DFT results

Formula, Symmetry, Theory, Result
InWTi2, "P4/mmm, No. 123", HSE, "second-order elastic constant C13 104.1 GPa; second-order elastic constant C33 199.2 GPa; second-order elastic constant C44 71.49 GPa; νH 0.291; speed of sound (longitudinal, polycrystalline) 5.117 km/s; S-wave velocity of the polycrystalline material 2.780 km/s"
Fe2SrSb2, "P-3m1, No. 164", GGA-PBEsol, "second-order elastic constant C13 55.45 GPa; second-order elastic constant C33 101.2 GPa; second-order elastic constant C44 33.53 GPa; largest local magnetic moment (spin contribution) 2.417 μB; νH 0.364; speed of sound (longitudinal, polycrystalline) 3.644 km/s"